Simulation summary

crystal; space group; system; observed; theory; remark; result
K2CdSiSe4; I-42m; -; -; r²SCAN; -; directionally averaged hole effective mass (harmonic mean) 1.278 m0
orthorhombic O4 W1 Zr1; Imm2; on the lattice of WMoO4; -; SOGGA; -; density of electronic states g(E) within roughly 0.2 eV on either side of the Fermi level 0.261 states/eV per atom
Fe3Ni3Zn2C2; Fmmm; -; -; r2SCAN+rVV10; -; ΔH_f 0.03 eV per atom
LiAlS2; I-42d; -; -; GGA-PBEsol; -; mean atomic volume 19.6 Å3/atom
fcc palladium; -; +1.6% biaxial strain in the (110) plane; unstrained Pd (Fm-3m): plasma energy = 5.67 eV (from infrared Drude fit, optical); LAK; -; "density of electronic states g(E) within roughly 0.2 eV on either side of the Fermi level 2.326 states/eV per atom; Fermi velocity averaged over the Fermi surface 2.584 10⁵ m/s; Drude ħω_p (rms average over x, y and z) 6.491 eV; ρ × λ (directional average) 5.244 10⁻¹⁶ Ω m²; strain energy 4.125 meV per atom; average in-plane stress (σ_xx + σ_yy)/2 (tensile > 0) 2.573 GPa"
Cs3RbCu2P2; Pm; -; -; r²SCAN; -; ΔH_f -0.40 eV per atom
monoclinic C3 In2 N6; C2/m; -1.5% uniaxial strain along [100]; -; GGA-PBEsol; without LO-TO splitting; highest Γ-point phonon frequency 2102 cm^-1
rhombohedral Ga3 Mg2 Ru1; R3̄m; -1% biaxial strain in the (0001) plane; -; MS-PBEl; -; mean atomic volume 16.2 Å3/atom
orthorhombic Al1 As1 Ga2 P2; Imm2; -; -; LDA; -; calculated E_g^dir 1.577 eV
orthorhombic SrCO₃ (strontium carbonate); Imm2; -; -; GGA-PBEsol; doubtful; directionally averaged hole effective mass (harmonic mean) 3.536 m0
triclinic Cs2 O5 S2; P1; -; -; GGA-PBEsol; -; "density 3.283 g/cm^3; mean NN distance 1.864 Å; lattice parameter b 5.580 Å; c-axis length 7.596 Å; mean interatomic distance between sulfur and its 2 nearest neighbouring atoms 1.500 Å"
trigonal Mo6 N1; P3̄1m; -; -; HSE06; -; mean atomic volume 14.1 Å3/atom
cubic Bi3 Hf4 Ir4 Sb1; P4̄3m; -; -; r²SCAN; -; E_mix (ref. HfIrSb and HfIrBi, both F4̄3m) 2.294 meV per atom
rhombohedral Ag1 I6 Li1 Pb2; R3; at 4 GPa; -; LDA; -; calculated E_g^dir 2.307 eV
trigonal Ca3 Ga3 Ge2 O14 Sb1; P321; -; -; HSE06; -; mean atomic volume 12.8 Å3/atom
rhombohedral Au1 Cu1 F6; R3̄; -; -; HSE06; doubtful; calculated band-gap energy 0.56 eV
monoclinic O4 Rb4 Rh1; C2/m; -; -; r²SCAN; -; mean atomic volume 21.1 Å3/atom
Nb4N5; I4/m; +1.6% biaxial strain in the (001) plane, other dimensions held; -; HSE06; -; "density of electronic states g(E) within roughly 0.2 eV on either side of the Fermi level 0.172 states/eV per atom; strain energy 11.75 meV per atom; average in-plane stress (σ_xx + σ_yy)/2 (tensile > 0) 10.17 GPa"
monoclinic La4 O2 S3 Te1; Cm; -; -; r2SCAN+D3(BJ); doubtful: it includes the strain energy of another functional's geometry; E_mix (ref. La₂OS₂ and La₂OTe₂, both Ibam) 44.45 meV per atom
tetragonal La1 P2 Sn1; P4/mmm; -; -; r²SCAN; -; "density 5.202 g/cm^3; mean NN distance 2.934 Å; mean interatomic distance between tin and its 6 nearest neighbouring atoms 2.944 Å; mean interatomic distance between lanthanum and its 6 nearest neighbouring atoms 2.944 Å"
monoclinic Mg1 Pb2 Sn1 Te4; P2/m; -; -; PET-OMAD-S (machine-learned potential); -; lowest optical-branch frequency at the BZ center (negative for an imaginary mode) 29.29 cm^-1
tetragonal Cu1 Sb2 Te2 Tl3; P4̄m2; -; -; SOGGA; -; density of electronic states g(E) within roughly 0.2 eV on either side of the Fermi level 0.148 states/eV per atom
CdZnSi2SbP3; P1; at 4 GPa; -; HSE06; -; lowest optical-branch frequency at the BZ center (negative for an imaginary mode) 66.94 cm^-1
CsNaPH; P3m1; -; -; HSE06; -; ΔH_f -0.37 eV per atom
trigonal Tl₂O (thallium(I) oxide); P3̄m1; on the lattice of Cs2O; -; r2SCAN+rVV10; -; calculated E_g^dir 0.469 eV
trigonal Br2 Sr2 Te1; P3̄m1; -; -; DD-RSH-CAM; -; calculated band-gap energy 4.57 eV
LuTi2Al2Ga2; Imm2; -; -; r2SCAN+SOC; -; "density of electronic states g(E) within roughly 0.4 eV on either side of the Fermi level 0.768 states/eV per atom; E_mix (ref. LuTi₂Ga₄ and LuTi₂Al₄, both I4/mmm) -1.540 meV per atom"
marcasite iridium pernitride; -; -; -; HSE06; -; mean atomic volume 8.9 Å3/atom
Mg2Zn2SSe3; P3m1; -; -; r²SCAN; -; "lattice parameter a 4.050 Å; c-axis length 13.31 Å; density 3.937 g/cm^3; mean NN distance 2.459 Å; shortest S nearest-neighbour distance 2.434 Å; distance from sulfur to the furthest atom in its first coordination sphere 2.456 Å"
tetragonal La2 Nb1 O8 V1; I4̄m2; -; -; r²SCAN; -; mean atomic volume 15.8 Å3/atom
hexagonal C1 Hf1 Sb1 Zr1; P6₃mc; -; -; LDA (VWN); -; density of electronic states g(E) within roughly 0.2 eV on either side of the Fermi level 0.508 states/eV per atom
rhombohedral Se2 Sn1 Zn1; R3m; at 1 GPa; -; LDA; -; mean atomic volume 24.9 Å3/atom